1. PrOs2Si2 (space group I4/mmm): r2SCAN ε_1 at 633 nm 2.9, imaginary part of the dielectric function at 633 nm 10
2. FeAl2 (space group Pnma): r2SCAN Fe 3d projected DOS at the Fermi level (states/eV per Fe atom) 0.79, Al 3p projected DOS at the Fermi level (states/eV per Al atom) 0.15
3. Sc2Sn (space group Pnma): r2SCAN net spin moment with SOC 0.08 μB per formula unit
4. RaY2Mn2O7 (space group I4/mmm): r2SCAN+U minimum manganese–oxygen bond distance d_min 1.97 angstrom, minimum yttrium–oxygen bond distance d_min 2.13 angstrom, minimum radium–oxygen bond distance d_min 2.77 angstrom